Simulation summary

Crystal, System, Functional, ZPE correction to E_ads (before reaction) [eV], Zero-point contribution to ΔE_rxn from separated reactants to separated products [eV]
H-Si(110) surface with each top Si atom singly terminated, "etch step (*Si)(*SiH)2Si• + HBr(g) → (*Si)(*SiH)2SiBr + H(g) (the dangling bond taking Br from HBr), 1.25 nm² slab model", r²SCAN+rVV10, -0.02, -0.13